First-principles data

## germanium (Ge) [Fd-3m, cubic], ordered alloy with silicon at a site fraction x = 1/8 on the germanium sublattice, neutral Ge7Si supercell, space group P-43m, (111)[11-2] shear, all other stress components relaxed
DFT (PBEsol) results
remark: not checked against measurements; earlier instabilities weren't tested
theoretical shear strength at the first true-stress peak: 4.97 GPa
engineering shear strain γ_m corresponding to the stress maximum: 24.5 %
relative change in ideal shear strength τ_max vs. the pure host: 4.6 %

## aluminum(III) oxide (Al2O3) [R-3c, rhombohedral], α-Al2O3 structure type, shear plane (0001), shear direction [2-1-10], other σ_ij = 0
RPBE results
remark: the same calculation in r2SCAN missed its lab check
theoretical shear strength at the first true-stress peak: 14.1 GPa

## carbon (C) [Fd-3m, cubic], under (001)[100] shear, all other stress components relaxed
HSE06 on r2SCAN geometries results
remark: the same calculation in r2SCAN missed its lab check; in r2SCAN an instability sets in before the peak
estimated ideal shear strength (ISS) at the peak strain from r2SCAN: 146.7 GPa

## tungsten silicide (WSi2) [I4/mmm, tetragonal], C11b phase, pure shear stress on the (013) plane in the [100] direction
DFT (PBEsol) results
remark: the same calculation in r2SCAN missed its lab check
theoretical shear strength at the first true-stress peak: 29.0 GPa